DFT results

Task: estimate the WC result for Li5IrO4 (C2/m) (remark: doubtful: it includes the strain energy of another functional's geometry).
Answer: heat of formation -1.6 eV per atom

Task: estimate the PET-OMat-S (machine-learned potential) result for In2 La6 N1 (Fm$\bar{3}$m).
Answer: heat of formation -0.6 eV per atom

Task: estimate the PBEsol result for Ge5 N8 Si1 (Pm) (shear strain of +5.4% between the [001] and [010] directions).
Answer: strain energy 7.575 meV/atom and shearing stress 3.659 GPa

Task: estimate the HSE06 result for MgB4 (Pnma) (+1.2% biaxial strain in the (001) plane).
Answer: theoretical E$_g$ 0.6 eV

Q: What does HSE06+D3 give for As2 S2 Se1 (R3m) (under biaxial strain of -0.5% in the (0001) plane)?
A: The strain component in the direction normal to (0001) is 0.412 %.

Q: What does optB88-vdW give for Al1 La2 Si1 (Amm2) (under biaxial strain of -1.5% in the (010) plane)?
A: The V/N is 27 A^3/atom.

Q: What does r2SCAN+SOC give for Mn1 Ni4 Y1 (F$\bar{4}$3m)?
A: The net magnetization is 0.9 μB per atom.

Task: estimate the PBEsol result for ZrV2CrC4 (R3m).
Answer: theoretical E$_g$ 0.0 eV

Q: What does PBEsol give for Sr2Bi2O7 (C2/m)?
A: The Debye temperature from elastic wave velocities is 224.7 K.

Task: estimate the rVV10 result for Re1 S8 Sn2 V1 (Imm2).
Answer: DOS near E$_F$ (about ±0.4 eV) 0.209 states/eV per atom

Q: What does B3LYP give for As2 Ge2 Te5 (P$\bar{3}$m1) (uniaxial strain ε = +0.5% along [0001])?
A: The theoretical minimum vertical band gap is 1.124 eV.

Q: What does PET-OMat-S (machine-learned potential) give for I6 K1 Sc2 (P$\bar{3}$1m)?
A: The heat of formation is -1.4 eV per atom.

Task: estimate the HSE06 result for Ba2 La1 O6 Ta1 (P2$_1$/c).
Answer: shortest La nearest-neighbour distance 2.379 angstrom and longest La bond length in the first coordination shell 2.389 angstrom

Task: estimate the PET-MAD-S 1.6 (machine-learned potential) result for a 2D sheet of Cd1 I2.
Answer: heat of formation -0.9 eV per atom

Q: What does HSE06 give for As2 Ga1 In3 P2 (Cmm2)?
A: The ρ is 5.067 g/cc and the mean nearest-neighbour distance is 2.489 angstrom.

Task: estimate the HSE06 result for Hg1 Mg2 S4 Zn1 (R3m) (cell parameters taken from Cd$_2$HgZnS$_4$).
Answer: theoretical minimum vertical band gap 1.929 eV

Q: What does PET-OMat-S (machine-learned potential) give for AuSnBi (Cm) (remark: doubtful; without LO-TO splitting)?
A: The highest-frequency Γ mode without LO–TO splitting is 91 cm-1.

Q: What does r2SCAN+D3(BJ) give for In1 Si1 Te3 (P$\bar{3}$1m) (shear strain of +4.5% between the [11$\bar{2}$0] and [1$\bar{1}$00] directions)?
A: The theoretical minimum vertical band gap is 0.860 eV.

Q: What does PET-OMat-S (machine-learned potential) give for Lu3TlC (Pm-3m)?
A: The Hill-averaged shear modulus G$_H$ is 76.87 GPa, the VRH Young's modulus is 177.2 GPa, the elastic stiffness c11 is 201.9 GPa, the elastic stiffness c12 is 26.59 GPa, the elastic stiffness c44 is 70.40 GPa and the Poisson's ratio (Voigt–Reuss–Hill average) is 0.153.

Q: What does r2SCAN give for Cl2 Hg1 S1 Sb2 Se1 (Cm)?
A: The onset of the high-absorption region (α ≥ 10/μm) is 1.992 eV, the reflectivity R(λ = 589 nm) is 32.23 %, the refractive index at 589 nm is 3.481, the extinction coefficient k at 589 nm is 0.682, the refractive index at 193 nm is 1.104 and the extinction coefficient k at 193 nm is 1.850.

Q: What does BEEF-vdW give for As3 Ca3 Mg6 N1 Sb2 (P31m)?
A: The V/N is 25 A^3/atom.

Task: estimate the PBEsol result for Ga1 In1 Te2 (I4/mcm).
Answer: ρ 6.405 g/cc, mean nearest-neighbour distance 2.826 angstrom, a 8.264 angstrom, c-axis lattice parameter 6.677 angstrom and minimum pair distance r$_{min}$ around Ga sites 2.655 angstrom

Q: What does PBEsol give for Al1 Si1 Ta1 (P2$_1$/m)?
A: The DOS near E$_F$ (about ±0.4 eV) is 0.372 states/eV per atom.

Q: What does PBEsol give for Cd1 Gd3 Mg2 (Cmmm)?
A: The V/N is 26 A^3/atom.

Task: estimate the PBEsol result for Ga1 Ge2 Ni8 (Immm).
Answer: heat of formation -0.3 eV per atom

Q: What does MACE-MPA-0 (machine-learned potential) give for Ag1 Ti1 (Pm$\bar{3}$m) (cell parameters taken from TiRu)?
A: The elastic stiffness c11 is 233.8 GPa, the elastic stiffness c12 is 244.1 GPa and the elastic stiffness c44 is 106.0 GPa.

Q: What does r2SCAN give for Mg1 N1 Sc2 (P6$_3$/mmc) (under biaxial strain of +3% in the (0001) plane)?
A: The strain component in the direction normal to (0001) is -0.983 %.

Task: estimate the PBEsol result for B3 Fe2 Ni1 (R32) (cell parameters taken from Fe$_2$RuB$_3$).
Answer: DOS near E$_F$ (about ±0.2 eV) 0.621 states/eV per atom, electron spin polarization in an energy window around E$_F$ -34.19 %, elastic stiffness c11 252.8 GPa, elastic stiffness c12 153.1 GPa, elastic stiffness c13 227.6 GPa and elastic stiffness c33 206.7 GPa

Task: estimate the PET-OMat-S (machine-learned potential) result for Cd2 La1 Ni1 (Cmcm).
Answer: frequency of the lowest Γ-point optical mode (negative values denote imaginary frequencies) 72.99 cm-1

Q: What does PBEsol+SOC give for Al1 Fe2 Ti1 (P4/mmm) (under biaxial strain of -2.25% in the (100) plane)?
A: The DOS near E$_F$ (about ±0.2 eV) is 1.077 states/eV per atom, the largest local spin magnetic moment μ$_{spin}$ is 0.336 μB and the max. abs. orbital moment on a single atom is 0.023 μB.

Task: estimate the r2SCAN result for Rh2 Ta1 (Immm).
Answer: incompressibility 245 GPa

Task: estimate the rev-vdW-DF2 result for In3GaN3Sb (P3m1) (+1% uniaxial strain along [0001]).
Answer: DOS near E$_F$ (about ±0.2 eV) 0.226 states/eV per atom, strain energy 0.217 meV/atom and uniaxial tensile stress (negative in compression) 0.518 GPa